Simulation summary

Lu3RhPt2Sn3 in P-62m, No. 189; DFT-r2SCAN; bulk modulus 125 GPa
CsAu2F7 in C2/c; DFT-r2SCAN; volume 18.0 Å³ per atom